With HSE06, we obtain for Zn substituting for Al in TiMo5Al2 (space group P-4m2) (12.5% Zn) an electronic DOS in a window of about ±0.4 eV centered on the Fermi energy of 0.454 states/eV per atom.
With PET-OMat-S (machine-learned potential), we obtain for orthorhombic Fe5Pt2PdNi2(110) (space group Pmmm) (6.4 Å thick film) a specific surface energy of 1.8 J/m2.
Calculations on rhombohedral Ag2TcBr6 (space group R-3) with rVV10 yield an elastic modulus C33 of 32.86 GPa, an elastic modulus C44 of 10.10 GPa and a Poisson's ratio (Hill) of 0.325.
With rev-vdW-DF2, we obtain for the neutral platinum vacancy in tetragonal Ba2IrPtGe (space group P4/nmm) (30-atom cell, μi = μi(pure element)) (remark: doubtful: it includes the strain energy of another functional's geometry) an energy of formation of 0.8 eV.